Crystal	Method	Remark	Result
film of tetragonal Mn2Au(001) on fluorite-type PtIn2(111)	r²SCAN+rVV10	-	work of separation 2.49 J/m²; shortest distance across 2.63 Å; contact potential -0.370 eV
film of monoclinic AlGa3N4(010) [wurtzite (11-20)] on orthorhombic BaTiO3(010)	r²SCAN+rVV10	-	work of separation 1.45 J/m²; shortest distance across 1.82 Å; interface dipole 1.15 eV
film of orthorhombic TiSi(001) on monoclinic Ba2Bi2O5(100)	r²SCAN+rVV10	this method failed a lab check: work of separation	work of separation 1.38 J/m²
film of tetragonal Ba2OTe(001) on cubic Si(100), fit 3	r²SCAN+rVV10	-	work of separation 0.558 J/m²; shortest distance across 2.64 Å; interface dipole -2.10 eV
film of rhombohedral Bi2GeTe4(0001) on cubic Si(100), fit 4	r²SCAN+rVV10	-	work of separation 0.626 J/m²; shortest distance across 2.63 Å; interface dipole -0.279 eV
bilayer RuOCl2	r²SCAN+rVV10	-	work of separation 0.270 J/m²; shear stiffness 32.9 GPa/nm; gap between the layers' outermost nuclei 2.43 Å
film of orthorhombic TlI(010) on hexagonal MoTe2(0001)	r²SCAN+rVV10	-	work of separation 0.294 J/m²; shortest distance across 3.64 Å; interface dipole 0.0502 eV
P6/mmm SrPd5(11-21) on Pnma TiSi(210)	r²SCAN+rVV10	-	work of separation 3.14 J/m²; shortest distance across 2.31 Å; contact potential 0.00162 eV
R-3m B6O(01-12) on 4H SiC(11-20)	r²SCAN+rVV10	-	work of separation 4.29 J/m²; shortest distance across 1.59 Å; interface dipole -0.281 eV
film of pyrite-type PdSb2(100) on rock-salt ThSe(100)	r²SCAN+rVV10	-	work of separation 1.29 J/m²; shortest distance across 2.93 Å; contact potential 1.87 eV
film of pyrochlore Ca2Nb2O7(110) on pyrochlore Gd2Ti2O7(110)	r²SCAN+rVV10	-	work of separation 2.87 J/m²; shortest distance across 1.93 Å; interface dipole 0.400 eV
P-3m1 La2O3(0001) on C2/c LaNbO4(22-1)	r²SCAN+rVV10	-	work of separation 1.65 J/m²; shortest distance across 2.16 Å; interface dipole -0.771 eV
P42/nmc HfO2(001) on Fm-3m CaS(100)	r²SCAN+rVV10	-	work of separation 0.575 J/m²; shortest distance across 2.52 Å; interface dipole 0.597 eV
film of hexagonal Cr2AlC(0001) on hexagonal CdS(11-20), fit 3	r²SCAN+rVV10	this method failed a lab check: work of separation	work of separation 2.44 J/m²
film of hexagonal BN(0001) on tetragonal TeO2(101)	r²SCAN+rVV10	-	work of separation 0.310 J/m²; shortest distance across 3.09 Å; interface dipole -0.207 eV
film of hexagonal LiPd(10-11) on cubic LaRh2(111)	r²SCAN+rVV10	-	work of separation 2.59 J/m²; shortest distance across 2.53 Å; contact potential 0.678 eV
film of orthorhombic Sb2Se3(100) on orthorhombic SrBi2Ta2O9(100)	r²SCAN+rVV10	-	work of separation 0.385 J/m²; shortest distance across 2.13 Å; interface dipole -0.454 eV
P-3m1 TiS2(0001) on P63/mmc MoSe2(0001)	r²SCAN+rVV10	-	work of separation 0.392 J/m²; shortest distance across 3.52 Å; interface dipole 0.754 eV
film of L10 MnPt(101) on cubic DyH2(111)	r²SCAN+rVV10	-	work of separation 2.32 J/m²; shortest distance across 1.98 Å; contact potential 1.99 eV
film of hexagonal NdGa2(0001) on TiSi2(010) [Fddd]	r²SCAN+rVV10	-	work of separation 2.53 J/m²; shortest distance across 2.87 Å; contact potential -0.799 eV
R-3m CuGaO2(01-12) on I4/mcm Ba3TiS5(001)	r²SCAN+rVV10	-	work of separation 0.844 J/m²; shortest distance across 2.26 Å; interface dipole 0.616 eV
film of cubic YbHg(110) on B2 TiRe(110)	r²SCAN+rVV10	-	work of separation 2.75 J/m²; shortest distance across 2.81 Å; contact potential -1.54 eV
film of monoclinic TaAs2(20-1) on tetragonal Ga2AsP(100) [zincblende (110)]	r²SCAN+rVV10	this method failed a lab check: work of separation	work of separation 0.929 J/m²
film of cubic Ca(100) on cubic TiN(100)	r²SCAN+rVV10	-	work of separation 0.948 J/m²; shortest distance across 2.47 Å; contact potential 0.0418 eV